Calculated properties

crystal	space group	case	functional	lattice thermal conductivity along c at 300 K by the Boltzmann equation in HSE06 [W/(m K)]	experiment
AlSb	F-43m	temperature: 300	DFT-HSE06	60.57	thermal conductivity = 0.57 W/(cm K) (300 K, lattice part)
In4AsP3	I-42m	temperature: 300	DFT-HSE06	45.32	-
half-Heusler BiNiEr	-	temperature: 300	DFT-HSE06	11.74	-
benitoite (TiBaSi₃O₉)	-	temperature: 300	DFT-HSE06	4.38	-